UCu4Ag (F-43m): theory against experiment

Band gap: calculated: r2SCAN meta-GGA 0.00 eV | expt.: 0 eV (a metal, no gap)